Calculated properties

## (211)-oriented Zr$_3$Sn surface (Pm$\bar{3}$m)
r2SCAN results
workfunction: 3.8 eV

## (110)-oriented Ni$_2$CuAl surface (Fm$\bar{3}$m)
r2SCAN results
workfunction: 4.9 eV

## (001)-oriented NiCu$_{11}$Ge$_3$Sb surface (P2$_1$/m), non-spin-polarized
r2SCAN results
workfunction: 4.5 eV

## MgIr (Pm-3m), (111) surface
r²SCAN+rVV10 results
workfunction: 4.1 eV

## VZn3Ga3 (R-3m), (0001) surface
r2SCAN results
workfunction: 4.1 eV

## (221)-oriented MgCu$_3$ surface (Pm$\bar{3}$m)
r2SCAN results
workfunction: 4.2 eV

## (103)-oriented SmTc$_2$Ge$_2$ surface (I4/mmm)
r2SCAN results
workfunction: 4.2 eV

## (103)-oriented MgRh$_2$Ga surface (P4/mmm)
r2SCAN results
workfunction: 4.2 eV